First-principles data

compound & system & theory & remark & electromechanical coupling kt² [%] \\
\hline
wurtzite GaN with Mg on 12.5% of the cation sites and W on 4.17% of the cation sites & stress-free, one quasi-random Ga40Mg6W2N48 cell & GGA-PBEsol & not checked against measurements & 2.5 \\
wurtzite GaN with 25% Ca and 12.5% Nb on the cation sublattice & zero stress, one Ga$_{30}$Ca$_{12}$Nb$_6$N$_{48}$ special quasirandom structure (SQS) & r²SCAN & not checked against measurements; functionals disagree widely & 0.0 \\
Zr-doped wurtzite ZnO with Zr on 2.08% of cation sites and charge-compensating vacancies on 2.08% of cation sites & zero stress, one Zn$_{46}$ZrO$_{48}$ special quasirandom structure (SQS) & r²SCAN+rVV10 & not checked against measurements & 9.8 \\
wurtzite GaN with 8.33% Mg and 8.33% Si on the cation sublattice & (0001) thin film under +2% biaxial strain, one quasirandom Ga$_{40}$Mg$_4$Si$_4$N$_{48}$ supercell & GGA-PBEsol & not checked against measurements & 3.3 \\